{"compound": "bare Cu(100)", "system": "ordered monolayer of the alkyne C14H26 (R-C≡CH → RCC* + ½ H2, R = dodecyl), 5.26 molecules per nm², 2 per cell", "method": "optB88-vdW on rev-vdW-DF2 geometries", "remark": "not checked against measurements; noisy by about 0.05 eV", "work function of the uncoated surface [eV]": 4.83}